According to r2SCAN+U, trigonal Fe2NiSiO6 (P-3) has a crystallographic density D_x of 4.23 g/cm3 and an energy relative to the most stable decomposition products of 56 meV atom⁻¹.
At the r2SCAN level, LaCu5Si (P21/c) shows a crystallographic density D_x of 7.68 g/cm3, an energy relative to the most stable decomposition products of 84 meV atom⁻¹, a cohesive energy of 4.22 eV per atom and a DOS at E_F of 0.35 per eV per atom.
According to r2SCAN+rVV10, trigonal Sn3SbAs (P3m1) has a crystallographic density D_x of 6.72 g/cm3, a cohesive energy of 3.23 eV per atom and a DOS at E_F of 0.423 per eV per atom.
According to r2SCAN, monoclinic ordered MoFeGe0.25Si0.75 (Pm) has a crystallographic density D_x of 7.96 g/cm3, an energy relative to the most stable decomposition products of 50 meV atom⁻¹, a cohesive energy of 5.15 eV per atom and a DOS at E_F of 0.52 per eV per atom.
According to r2SCAN, monoclinic Sc3Sr3Sb4 (P21/m) has a crystallographic density D_x of 4.67 g/cm3, an energy relative to the most stable decomposition products of 78 meV atom⁻¹, a cohesive energy of 3.82 eV per atom and a DOS at E_F of 0.30 per eV per atom.
According to r2SCAN+U+rVV10, monoclinic Pb4Fe3ScO16B4 (P21/c) has a crystallographic density D_x of 6.28 g/cm3 and an energy relative to the most stable decomposition products of 5 meV atom⁻¹.
At the r2SCAN level, tetragonal ZnFe (P4/mmm) shows a crystallographic density D_x of 8.04 g/cm3, a cohesive energy of 3.08 eV per atom and a DOS at E_F of 0.396 per eV per atom.
According to r2SCAN, triclinic BaSiBi (P1) has a crystallographic density D_x of 5.60 g/cm3, an energy relative to the most stable decomposition products of 119 meV atom⁻¹, a cohesive energy of 3.61 eV per atom and a DOS at E_F of 0.08 per eV per atom.
At the r2SCAN+U level, monoclinic ZrAlMnO5 (P21/c) shows a crystallographic density D_x of 5.11 g/cm3 and an energy relative to the most stable decomposition products of 57 meV atom⁻¹.
According to HSE06+D3, CuSnP (Pnma) has a crystallographic density D_x of 6.41 g/cm3.
According to r2SCAN, orthorhombic La2Ca2O5 (Cmcm) has a crystallographic density D_x of 5.14 g/cm3, an energy relative to the most stable decomposition products of 85 meV atom⁻¹ and a cohesive energy of 6.31 eV per atom.
According to r2SCAN, full-Heusler MnRh2Ge has a crystallographic density D_x of 10.07 g/cm3, an energy relative to the most stable decomposition products of -15 meV atom⁻¹, a cohesive energy of 5.08 eV per atom and a DOS at E_F of 0.28 per eV per atom.
According to r2SCAN+U, Y3NiO6 (Pbam) has a crystallographic density D_x of 5.13 g/cm3 and an energy relative to the most stable decomposition products of 99 meV atom⁻¹.
According to r2SCAN, LiMn2In (Fm-3m) has a crystallographic density D_x of 5.67 g/cm3, an energy relative to the most stable decomposition products of 98 meV atom⁻¹, a cohesive energy of 2.70 eV per atom and a DOS at E_F of 0.18 per eV per atom.
According to r2SCAN, tetragonal Co2YLaC2 (P42/mcm) has a crystallographic density D_x of 6.23 g/cm3, an energy relative to the most stable decomposition products of 36 meV atom⁻¹, a cohesive energy of 5.72 eV per atom and a DOS at E_F of 0.34 per eV per atom.
According to r2SCAN+rVV10, trigonal Ni3NbSe5 (P3m1) has a crystallographic density D_x of 6.96 g/cm3, an energy relative to the most stable decomposition products of 79 meV atom⁻¹, a cohesive energy of 4.40 eV per atom and a DOS at E_F of 0.39 per eV per atom.
According to r2SCAN, tetragonal AuPd2Ni2 (P4/mmm) has a crystallographic density D_x of 12.72 g/cm3, an energy relative to the most stable decomposition products of 44 meV atom⁻¹, a cohesive energy of 4.19 eV per atom and a DOS at E_F of 0.70 per eV per atom.
According to r2SCAN+rVV10, monoclinic Ni2Bi2S5 (C2/m) has a crystallographic density D_x of 6.19 g/cm3, an energy relative to the most stable decomposition products of 99 meV atom⁻¹ and a cohesive energy of 3.74 eV per atom.
At the r2SCAN level, monoclinic Zr2CuO5 (P21/c) shows a crystallographic density D_x of 5.93 g/cm3, an energy relative to the most stable decomposition products of 42 meV atom⁻¹ and a cohesive energy of 6.64 eV per atom.
At the r2SCAN level, monoclinic AgTmKO2 (P2/m) shows a crystallographic density D_x of 7.23 g/cm3, an energy relative to the most stable decomposition products of 48 meV atom⁻¹ and a DOS at E_F of 0.05 per eV per atom.
At the r2SCAN level, rhombohedral Be5Ni4Co (R-3m) shows a crystallographic density D_x of 6.54 g/cm3, an energy relative to the most stable decomposition products of 6 meV atom⁻¹, a cohesive energy of 4.67 eV per atom and a DOS at E_F of 0.19 per eV per atom.
According to r2SCAN+rVV10, GeTaS4 (C2/m) has a crystallographic density D_x of 4.77 g/cm3, an energy relative to the most stable decomposition products of 105 meV atom⁻¹, a cohesive energy of 4.82 eV per atom and a DOS at E_F of 0.12 per eV per atom.
According to r2SCAN, hexagonal YSr2F7 (P63/mmc) has a crystallographic density D_x of 4.47 g/cm3, an energy relative to the most stable decomposition products of 127 meV atom⁻¹ and a cohesive energy of 5.62 eV per atom.
According to r2SCAN+rVV10, orthorhombic RuCrTe3 (Imm2) has a crystallographic density D_x of 7.74 g/cm3, an energy relative to the most stable decomposition products of 61 meV atom⁻¹, a cohesive energy of 3.95 eV per atom and a DOS at E_F of 0.19 per eV per atom.